Simulation summary

According to r2SCAN+rVV10, a Hf atom (in HHfI2O; bonded to O and 2 I, and to 3 O of the surface) of the adsorbed product of the step O-HfI3* + H2O → O-HfI2(OH)* + HI (earlier: HfI4 binds at O-H and loses I as HI) on OH-terminated m-HfO₂(1̄11) (terminal OH: 2.3 nm⁻², bridging OH: 2.3 nm⁻²) (coverage 0.76 per nm²) (remark: the product may have lower forms) has an interatomic distance between bonded Hf and O atoms of 2.13 Å, a minimum bond distance r_min(Hf–I) of 2.75 Å, a largest bonded Hf–I distance of 3.07 Å, a smallest r(Hf–O) to a substrate atom of 2.01 Å, a d_max(Hf–O) to the surface of 2.13 Å and a height relative to the topmost heavy atom of the surface before adsorption of 0.5 Å. At the LAK on r2SCAN geometries level, a Ga atom (bonded to 4 O at 1.82 to 1.87 Å) (the lower in coupling of 2 such) in amorphous InGaZnO4 of low density (5.24 g/cm³) (defect-free, quenched sample 6) (remark: such values missed their lab check; a learned potential made the glass) shows a C_Q (e²qQ/h) of ⁷¹Ga of 12.6 MHz.